Calculated properties

At the r2SCAN level, Ti₄ZrPb₅O₁₅ (space group Cmm2) (remark: signs depend on the cell's orientation) shows a Pockels coefficient r51 of 18.7 pm/V, a Pockels coefficient r42 of 17.8 pm/V, a Pockels coefficient r13 of 7.67 pm/V, a Pockels coefficient r23 of 7.60 pm/V and a Pockels coefficient r33 of 3.41 pm/V.